An O atom (bonded to 2 In and 1 Ga; 2.79 Å from the defect) at an O vacancy holding two H (charge +2; as one H on metal and a hydroxyl; the missing O was bonded to 2 Ga and 2 Zn; nearest metals Ga at 1.8 Å, Ga at 1.9 Å, Zn at 2.6 Å, Zn at 3.4 Å and Zn at 3.6 Å) in a-InGaZnO4 at a low density of 5.24 g/cm³ was studied in HSE06 on r2SCAN geometries (remark: such values missed their lab check; a learned potential made the glass; includes a lasting rearrangement of the glass), where its ¹⁷O quadrupolar coupling constant C_Q equals 5.08 MHz.